Formula  Symmetry  Theory  Result
Heusler TiRu2Al  Fm-3m, cubic  PBEsol  elastic tensor component C44 102.0 GPa; Poisson's ratio ν_H in the Hill approximation 0.308; polycrystalline longitudinal sound velocity 6.566 km s⁻¹; shear sound speed (polycrystalline) 3.457 km s⁻¹; Debye temperature from elastic constants 481.3 K
InAgO (indium silver oxide)  P4/mmm, tetragonal  PBEsol+SOC  density of electronic states g(E) within roughly 0.2 eV on either side of the Fermi level 0.191 states/eV per atom; mean carrier speed at the Fermi energy 6.181 10⁵ m/s